Computed values

Formula, Symmetry, Case, Method, Remark, Result, experimental value
V2GaC, P63/mmc, -, GGA-PBEsol, -, cell parameter a 2.9003 angstrom; unit-cell parameter c 12.7235 angstrom, "a = 2.93, c = 12.84 Å (MAX phase)"
rock salt Al0.67Sc0.33N with Ca on 6.25% of the cation sites and compensating vacancies on 2.08% of the N sites, -, "stress-free, one quasi-random Al29Sc16Ca3N47 cell", GGA-PBEsol, not checked against measurements, a-axis lattice constant 4.267 angstrom, -
Sr4Ti3O10 in the Ruddlesden-Popper structure, -, "(001) film clamped to the lattice of SrVO3, space group Cmce, the ideal Ruddlesden-Popper cell's axes a ≤ b", GGA-PBEsol, not checked against measurements, a-axis lattice constant 3.811 angstrom; unit-cell edge length b 3.811 angstrom; unit cell parameter c 28.472 angstrom; V/Z 206.71 Å3; average bond angle at the anions bridging octahedra 171.1 degrees, -
"AlN:La (8.33 cat%), layered hexagonal structure with the layers fixed flat", -, "Al44La4N48 SQS supercell, one configuration, coherent with wurtzite (0001) at +3% biaxial strain", r²SCAN+rVV10, not checked against measurements, a-axis lattice constant 3.275 angstrom; c lattice parameter 4.490 angstrom, -
Ca/Ti co-substituted wurtzite AlN with cation-site fractions of 16.7% Ca and 16.7% Ti, -, "(0001) film, biaxial strain ε = -2%, one quasi-random cation arrangement in an Al32Ca8Ti8N48 cell", DFT-LDA, not checked against measurements, a-axis lattice constant 3.164 angstrom; c lattice parameter 5.142 angstrom, -
"oxygen-deficient, lanthanum-doped HfO2 in the polar Pca21 structure (compensating vacancies on 1.56% of O sites, dopants on 6.25% of cation sites and filling adjacent cation layers one by one along the c axis)", -, unstrained Hf30La2O63 supercell, DFT-LDA, not checked against measurements, a-axis lattice constant 5.202 angstrom; cell parameter b 5.012 angstrom; c lattice parameter 5.028 angstrom, -
wurtzite Al0.75Sc0.25N co-doped with Mg on 2.08% of cation sites and O on 2.08% of anion sites, -, "stress-free, Al35Sc12MgN47O SQS supercell, one configuration", GGA-PBEsol, not checked against measurements, a-axis lattice constant 3.228 angstrom; c lattice parameter 4.998 angstrom, -
LiNbO3, R3c, LiNbO3-type structure, r²SCAN, -, cell parameter a 5.136 angstrom; unit-cell parameter c 13.883 angstrom, "a = 5.147, c = 13.856 Å (stoichiometric)"
wurtzite GaN doped with 8.33% Lu on the cation sites, -, "(0001) film, biaxial strain ε = +2%, one quasi-random cation arrangement in a Ga44Lu4N48 cell", GGA-PBEsol, not checked against measurements, a-axis lattice constant 3.290 angstrom; c lattice parameter 5.148 angstrom, -
polar orthorhombic (Pca21) ZrO2 with Sc on 3.12% of the cation sites and V on 3.12% of the cation sites, -, "stress-free, one quasi-random Zr30ScVO64 cell", r²SCAN+rVV10, not checked against measurements, a-axis lattice constant 5.282 angstrom; cell parameter b 5.051 angstrom; c lattice parameter 5.078 angstrom, -
"Al0.75Sc0.25N:Y (2.08 cat%), layered hexagonal structure with the layers fixed flat", -, "stress-free, Al35Sc12YN48 SQS supercell, one configuration", r²SCAN, not checked against measurements, a-axis lattice constant 3.415 angstrom; c lattice parameter 4.275 angstrom, -
polar Pca2₁ HfO2 containing Bi on 6.25% of cation sites together with compensating O-site vacancies on 1.56% of O sites, -, "stress-free, Hf30Bi2O63 SQS supercell, one configuration", HSE, not checked against measurements, a-axis lattice constant 5.281 angstrom; cell parameter b 5.052 angstrom; c lattice parameter 5.095 angstrom, -